monoclinic GaInO3 [Cm, no. 8], uniaxial strain ∥ [010]: -2.4% | PET-OMat-S (machine-learned potential) | strain energy per atom 4.281 meV atom⁻¹ | uniaxial stress σ (positive in tension) -4.389 GPa
Ca2In2O5 [Ima2], +1% biaxial strain in the (001) plane | MACE-MPA-0 (machine-learned potential) | strain energy per atom 1.817 meV atom⁻¹ | average of the two in-plane principal stresses (tension taken as positive) 1.946 GPa
MgZnO2 [R3m], +1.6% biaxial strain in the (0001) plane | GGA-PBE | strain energy per atom 4.616 meV atom⁻¹ | average of the two in-plane principal stresses (tension taken as positive) 3.804 GPa
Na2BiSbO6 [R3], +2% biaxial strain in the (0001) plane, other dimensions held | MACE-MPA-0 (machine-learned potential) | strain energy per atom 8.380 meV atom⁻¹ | average of the two in-plane principal stresses (tension taken as positive) 4.511 GPa
orthorhombic PtRb2S2 [Immm, no. 71], -1.5% (001) biaxial strain | GGA-PBE | strain energy per atom 3.942 meV atom⁻¹ | average of the two in-plane principal stresses (tension taken as positive) -1.481 GPa
trigonal ordered Cd0.5Zn0.5O [P3m1, no. 156], shear strain of +4.5% between the [0001] and [1-100] directions | PBE0 (remark: doubtful: it includes the strain energy of another functional's geometry) | strain energy per atom 2.275 meV atom⁻¹
monoclinic Ga2Al2SiO8 [C2/m, no. 12], uniaxial strain ∥ [100]: -0.8% | PET-OMat-S (machine-learned potential) | strain energy per atom 0.332 meV atom⁻¹ | uniaxial stress σ (positive in tension) -1.306 GPa
orthorhombic ordered Sn0.5Ge0.5TiO4 [Pmmm, no. 47], uniaxial strain ∥ [001]: -0.8% | MACE-MPA-0 (machine-learned potential) | strain energy per atom 0.783 meV atom⁻¹ | uniaxial stress σ (positive in tension) -2.886 GPa
monoclinic ordered In0.6Ga0.4N [Cm, no. 8], +1.5% [010] uniaxial strain, lateral dimensions fixed | GFN1-xTB (tight binding) | strain energy per atom 1.459 meV atom⁻¹ | uniaxial stress σ (positive in tension) 2.011 GPa
Cd6Se5Te [Cm], +1.6% biaxial strain in the (100) plane, other dimensions held | PET-MAD-S 1.6 (machine-learned potential) | strain energy per atom 4.712 meV atom⁻¹ | average of the two in-plane principal stresses (tension taken as positive) 1.518 GPa
SiO2 [Ima2], -2.4% biaxial strain in the (001) plane | non-SCC DFTB (tight binding) | strain energy per atom 7.807 meV atom⁻¹ | average of the two in-plane principal stresses (tension taken as positive) -3.112 GPa
monoclinic Sb4Se3SI4 [Pm, no. 6], uniaxial strain ∥ [100]: -2% | r²SCAN (remark: doubtful: it includes the strain energy of another functional's geometry) | strain energy per atom 5.420 meV atom⁻¹